| formula | symmetry | theory | remark | magnetization M [Bohr magnetons per atom] |
|---|---|---|---|---|
| Mn5SbTe2 | I4/mmm | r2SCAN+rVV10 | doubtful: it relaxed to a cell whose proportions differ from the given one's by over 8% | 2.5 |